First-principles data

We ran r2SCAN on Pd4Pt4Cu in I4/mmm and found that its unscreened plasma frequency is 5.49 eV, its root mean square (RMS) electron velocity on the Fermi surface is 3.61 ×10⁵ m/s, its interconnect figure of merit ρλ is 7.01 ×10⁻¹⁶ Ω m², its ħω_p,min is 5.43 eV, its maximum plasma energy ħω_p is 5.51 eV and its ρλ along the most favorable axis is 6.95 ×10⁻¹⁶ Ω m².
We ran r2SCAN on Nb6RuPd in #200 and found that its imaginary part of the interband dielectric function at 3 eV is 19 and its imaginary part of the interband dielectric function at 5 eV is 13.
When NbVCo2Ge2 in Pm is calculated with r2SCAN, the ratio of bulk to shear moduli (K/G) is 1.88, the speed of longitudinal sound waves is 6.50 km s⁻¹, the transverse wave speed c_T is 3.63 km s⁻¹, the average sound velocity is 4.04 km s⁻¹, the Debye temperature θ_D is 494 K and the amorphous limit of the lattice thermal conductivity is 1.3 W/m·K.
We ran r2SCAN on Ce5Cu19P12 in P31m and found that its occupation n_5d per Ce atom is 2.4, its occupation n_4f per Ce atom is 1.2, its centre of gravity of the occupied Ce 4f states with respect to the Fermi energy is -0.39 eV, its occupation n_3d per Cu atom is 9.7, its centre of gravity of the occupied Cu 3d states with respect to the Fermi energy is -3.46 eV and its occupation n_3p per P atom is 4.1.
When NaLa2(CO3)3F in #187 is calculated with r2SCAN, the avg. Bader charge (Na) is 0.90 e, the avg. Bader charge (La) is 2.31 e, the avg. Bader charge (C) is 2.37 e, the avg. Bader charge (O) is -1.31 e and the avg. Bader charge (F) is -0.81 e.
When MoMnPd4 in #123 is calculated with r2SCAN, the largest local spin moment inside an integration sphere is 4.04 Bohr magnetons.
When Li3ScBr6 in #5 is calculated with r2SCAN+rVV10, the ⟨V_Bader⟩(Li) is 3.8 Å³, the ⟨V_Bader⟩(Sc) is 10.2 Å³ and the ⟨V_Bader⟩(Br) is 36.7 Å³.
We ran HSE06 on LiZnRhF6 in #102 and found that its theoretical electronic band gap is 4.32 eV.
When CaLaAgAl in #216 is calculated with r2SCAN, the N(E_F) is 0.71 per eV per atom.
When Ca3ScTa3N8 in #166 is calculated with r2SCAN, the m_e* in the ab plane is 0.30 m0 and the electron effective mass along c is 0.31 m0.
We ran r2SCAN on Y2Fe3Ni in #166 and found that its ⟨V_Bader⟩(Y) is 15.1 Å³, its ⟨V_Bader⟩(Fe) is 16.9 Å³ and its ⟨V_Bader⟩(Ni) is 17.7 Å³.
We ran r2SCAN on ScMgAu2Si2 in #187 and found that its ⟨V_Bader⟩(Sc) is 10.8 Å³, its ⟨V_Bader⟩(Mg) is 6.0 Å³, its ⟨V_Bader⟩(Au) is 26.9 Å³ and its ⟨V_Bader⟩(Si) is 17.1 Å³.
We ran r2SCAN+rVV10 on K2LaPuS4 in P2/m and found that its E_f is -2.08 eV atom⁻¹.
When ordered Hf0.5Zr2.5C2 in #12 is calculated with r2SCAN, the N(E_F) with SOC is 0.42 per eV per atom and the atomisation energy per atom including spin-orbit effects is 7.27 eV atom⁻¹.
When GeAs2O4 in #14 is calculated with r2SCAN, the volume per atom is 16.0 Å3/atom.
We ran r2SCAN on Sc4NS2 in #65 and found that its elastic modulus c11 is 143 GPa, its elastic modulus c12 is 55.3 GPa, its elastic modulus c13 is 71.8 GPa, its elastic modulus c22 is 220 GPa, its elastic modulus c23 is 26.9 GPa and its elastic modulus c33 is 211 GPa.
We ran r2SCAN on MoMnPt14 in #123 and found that its Mn-projected spin moment magnitude from a calculation with spin-orbit coupling is 4.07 Bohr magnetons.
When Cu3TaTe3Se in R3m is calculated with r2SCAN+rVV10, the basal-plane hole effective mass is 0.39 m0 and the effective hole mass along the crystallographic c axis is 0.76 m0.
We ran r2SCAN on CdTi(PO4)2 in #12 and found that its hole eff. mass (b direction) is 1.3 m0, its hole effective mass at 17° from [101] is 2.9 m0 and its hole effective mass at 8° from [10−1] is 6.8 m0.
We ran r2SCAN on LaPt2Al3 in #191 (remark: metallic, and in good metals electrons carry most of the heat) and found that its electronic thermal conductivity from the Wiedemann–Franz law at room temperature is 30 W/m·K, its ratio of bulk to shear moduli (K/G) is 2.20, its speed of longitudinal sound waves is 4.79 km s⁻¹, its transverse wave speed c_T is 2.55 km s⁻¹, its average sound velocity is 2.85 km s⁻¹, its Debye temperature θ_D is 320 K and its amorphous limit of the lattice thermal conductivity is 0.78 W/m·K.
We ran r2SCAN on LaNiPtGa2 in #129 and found that its worst-axis ρ_0λ is 32.3 ×10⁻¹⁶ Ω m².
We ran r2SCAN on Zr11Co4Ga9 in #65 and found that its occupation n_4d per Zr atom is 3.1, its centre of gravity of the occupied Zr 4d states with respect to the Fermi energy is -2.25 eV, its occupation n_3d per Co atom is 7.9, its centre of gravity of the occupied Co 3d states with respect to the Fermi energy is -2.07 eV, its occupation n_4s per Ga atom is 1.1 and its centre of gravity of the occupied Ga 4s states with respect to the Fermi energy is -7.00 eV.
When RbEuZrF7 in #63 is calculated with r2SCAN, the Eu magnetic moment is 6.69 Bohr magnetons.
We ran r2SCAN on CsRb2AcF6 in #12 and found that its electron DOS mass m_de is 0.54 m0, its electron effective density of states (Nc) at room temperature is 1e+19 cm⁻³, its energy offset of the second conduction band from the first is 2.06 eV, its valence-band hole effective mass is 7.4 m0, its valence-band density-of-states effective mass is 7.4 m0 and its effective density of states in the valence band at room temperature is 5.1e+20 cm⁻³.